Calculated properties

We ran ωB97M-V without VV10//ωB97X-D3(BJ) on gaseous TiCl3(acac) (name: (acetylacetonato)trichlorotitanium) and found that its molecular dipole moment is 7.56 D.
We ran r2SCAN+rVV10//rev-vdW-DF2 on the reaction Ni(acac)2(g) + SiH2Cl2(g) → NiSi(s) + 3 C2H2(g) + 4 CO(g) + 4 H2(g) + 2 HCl(g) (acac: acetylacetonate) (remark: this method missed its lab check, putting depositions too far uphill) and found that its ΔE_rxn (electronic) is 15.11 eV, its Gibbs free energy change at 200 °C for gaseous reactants and products each at 1 bar is 6.07 eV, its Gibbs free energy change at 300 °C for gaseous reactants and products each at 1 bar is 4.48 eV and its Gibbs free energy change at 400 °C for gaseous reactants and products each at 1 bar is 2.89 eV.